Calculations on ordered Ge0.5Si0.5O2 (space group Cmmm, orthorhombic) (+3% shear strain between [001] and [010]) with GW (G0W0@PBE) yield a calculated band gap of 5.0 eV.

Calculations on Ga3P2As (space group Imm2, orthorhombic) (+2.4% uniaxial strain along [001]) with PBE yield a hole mass (harmonic mean over directions) of 0.137 m_e, an energy relative to the unstrained cell of 3.324 meV/atom and a uniaxial stress, positive in tension of 2.162 GPa.

Calculations on NiAs-type MoN (space group P6_3/mmc, hexagonal) (+2.25% biaxial strain in the (0001) plane, other dimensions held) with PET-OMat-S (machine-learned potential) yield an energy relative to the unstrained cell of 21.48 meV/atom and a mean in-plane stress, positive in tension of 14.30 GPa.

With SevenNet-l3i5+D3(BJ) (machine-learned potential), we obtain for GeSSe (space group P3m1) (-2.4% biaxial strain in the (0001) plane, other dimensions held) a lowest optical phonon at the zone centre (negative if imaginary) of 140.8 cm⁻¹.

With SCAN, we obtain for PtNiGeSi (space group Pm, monoclinic) (+1.5% uniaxial strain along [010]) a density of states within about 0.2 eV of the Fermi level of 0.298 states/eV per atom.

With PBEsol, we obtain for SrNiOTe (space group Cmcm, orthorhombic) (at 6 GPa) a volume of 19 Å³ per atom.

With PBE, we obtain for Fe2PtNi5 (space group Pmmm, orthorhombic) a formation energy of -0.1 eV per atom.

Calculations on CoPd2Ni (space group Cm, monoclinic) with SevenNet-l3i5 (machine-learned potential) (remark: without LO-TO splitting) yield a highest zone-center phonon frequency of 265 cm⁻¹.